Computed values

formula & symmetry & case & theory & result & measured \\
\hline
FrAg3S2 & P-3m1 & - & DD-RSH-CAM+SOC & calculated smallest direct gap 4.143 eV & - \\
Tl2MgGeS4 & I-42m & - & evGW0@PBEsol & calculated smallest direct gap 1.752 eV & - \\
K2TlCl3 & Immm & +1% biaxial strain parallel to (100) & GGA-PBEsol & calculated smallest direct gap 3.860 eV & - \\
BaLaS2F & P4/nmm & -0.5% biaxial strain parallel to (100) & HSE06 & calculated smallest direct gap 1.290 eV; energy relative to the unstrained cell 0.408 meV/atom; mean in-plane stress, positive in tension -0.503 GPa & - \\
In5P4Sb & I-4m2 & - & HSE06 & calculated smallest direct gap 0.727 eV & - \\
CdTe & - & external pressure of 4 GPa & TASK & calculated smallest direct gap 2.173 eV & CdTe (F-43m) at ambient pressure: band gap 1.45 eV (298 K) \\
Li2ScTlS2Se2 & P1 & -2.25% uniaxial deformation along [010] & evGW0@r2SCAN & calculated smallest direct gap 3.528 eV & - \\
MgZn2S3 & I-4m2 & +0.75% shear strain between [001] and [110] & evGW0@r2SCAN & calculated smallest direct gap 4.166 eV & - \\
BaMgNa2V2O8 & P-3 & - & HSE06 & calculated smallest direct gap 5.725 eV & - \\
GaAlBAs3 & P3m1 & -3% biaxial strain parallel to (0001) & GGA-PBEsol & calculated smallest direct gap 0.444 eV & - \\
cubic perovskite CsCaBr3 & Pm-3m & - & GW (G₀W₀@LDA) & calculated smallest direct gap 6.720 eV & - \\
ferroelectric LiTaO3 & R3c & +1.6% biaxial strain parallel to (10-10) & GGA-PBEsol & calculated smallest direct gap 3.683 eV & unstrained LiTaO3 (R3c): smallest direct gap 4.9 eV (298 K) \\